| Compound | System | Theory | Integrated spin magnetization in the atom's Voronoi volume [electrons] | s contribution to the site's PAW-sphere spin magnetisation [electrons] | d-projected spin magnetization within the atom's PAW sphere [electrons] |
|---|---|---|---|---|---|
| m-HfO2 | defect pair of a W-for-Hf substitution and H at an interstitial site (W_Hf–H_i), charge +1, spin 1, about C1 symmetry, nucleus: Hf with 7 O at 2.04 to 2.25 Å, 3.36 Å from the atom with the most spin, the higher in isotropic coupling's size of 2 such | HSE06 hybrid DFT | 0.005 | 0.001 | 0.004 |